Calculated properties

[r²SCAN] ordered Ga0.125Al0.875N (Cm): average linear coefficient of thermal expansion (CTE) at 1300 K = 5.8 ppm/°C
[r²SCAN] Rh2UO6 (P42/mnm), calculated at 600 K: median phonon MFP for thermal transport = 33 nm, median velocity of the phonons responsible for heat conduction = 2.8 km s⁻¹, median τph (heat carriers) = 9.7 ps
[HSE06 + SOC] In2Te2S (I41md), electrons: S (900 K, doping 1e+18 cm⁻³) = -663 μV/K, S (900 K, doping 1e+19 cm⁻³) = -466 μV/K, S (900 K, doping 1e+20 cm⁻³) = -281 μV/K, S (900 K, doping 1e+21 cm⁻³) = -116 μV/K
[r²SCAN] CuAlZrS4 (Imma): root-mean-square displacement of zirconium atoms along a at 298 K = 0.106 Å, RMS atomic displacement (Zr, b axis, 298 K) = 0.097 Å, Zr c-axis RMS displacement at 298 K = 0.111 Å, root-mean-square displacement of sulfur atoms along a at 298 K = 0.083 Å, RMS atomic displacement (S, b axis, 298 K) = 0.089 Å, S c-axis RMS displacement at 298 K = 0.091 Å
[HSE06 + SOC] CaNiF6 (R-3), electrons (remark: The electrons are so heavy that they may hop rather than move in bands, which the calculation assumes): maximum power factor per unit relaxation time (PF/τ) at 300 K = 16 ×10¹⁰ W/(m K² s), maximum power factor per unit relaxation time (PF/τ) at 600 K = 13 ×10¹⁰ W/(m K² s), maximum power factor per unit relaxation time (PF/τ) at 900 K = 9.9 ×10¹⁰ W/(m K² s)
[r²SCAN + SOC] BiSF (Pnma), electrons: S (300 K, doping 1e+18 cm⁻³) = -567 μV/K, S (300 K, doping 1e+19 cm⁻³) = -370 μV/K, S (300 K, doping 1e+20 cm⁻³) = -182 μV/K, S (300 K, doping 1e+21 cm⁻³) = -40 μV/K
[HSE06 + SOC] Ba6BiP3 (P21/m), holes: S (900 K, doping 1e+18 cm⁻³) = 279 μV/K, S (900 K, doping 1e+19 cm⁻³) = 408 μV/K, S (900 K, doping 1e+20 cm⁻³) = 224 μV/K, S (900 K, doping 1e+21 cm⁻³) = 26 μV/K
[HSE06 + SOC] Ba2ZrTiS6 (R-3m): intrinsic charge-carrier density (ni, 600 K) = 5.8e+16 cm⁻³, intrinsic charge-carrier density (ni, 900 K) = 1.1e+18 cm⁻³